First-principles data

Task: estimate the LAK result for Ag10AlCd (C2/m) (ε_biax = -2.25% in the (010) plane).
Answer: DOS within ~0.4 eV of EF 0.260 states/eV per atom

Task: estimate the HSE06 result for AlCr4Mo (F-43m).
Answer: atomic volume 12.4 Å³/atom